formula	symmetry	system	method	remark	result
SnPtS2Se2	Pm	neutral Pt-on-Se antisite (next to 2 Pt and 1 Sn), 24-atom cell, from the pure elements	DFT (LDA)	doubtful: it includes the strain energy of another functional's geometry	formation energy 1.80 eV
monoclinic AlGaAs2	Cm	(010) slab, 9.9 Å film	DFT (LDA)	-	ionization potential 5.48 eV
In2AlNSb2	P3m1	(11-20) surface, 6.2 Å film	optB88-vdW	doubtful: it includes the strain energy of another functional's geometry	surface energy 0.38 J/m²
trigonal CdZn2Se3	P3m1	-	DFT (LDA)	-	volume 23.2 Å³ per atom
WSSe	P-3m1	sheet, 4 layers	DFT (r2SCAN)	-	electron affinity 3.58 eV
orthorhombic NaLiH4N2	Fdd2	-	DFT-PBEsol	doubtful	hole mass (harmonic mean over directions) 1.151 m_e
tetragonal Sr2CuO2Br2	I4/mmm	(100) slab, 8.0 Å film	DFT (LDA)	-	work function 5.22 eV
hexagonal CsLuS2	P6_3/mmc	(11-20) slab, 3.9 Å film	PBEsol+D3	-	electron affinity 1.92 eV
monoclinic Ni3In2Bi2	C2/m	-	MACE-MPA-0 (machine-learned potential)	-	bulk modulus 62 GPa
monoclinic LiAsSe2	C2/m	(110) slab, 5.4 Å film	DFT (r2SCAN)	doubtful: it includes the strain energy of another functional's geometry	surface energy 0.11 J/m²
GdN	Fm-3m	(001) surface, 15.0 Å film	DFT-PBE	-	net magnetic moment 3.50 μB per atom
orthorhombic LiBC5	Amm2	(010) slab, 7.6 Å film	DFT-PBE	-	electron affinity 4.64 eV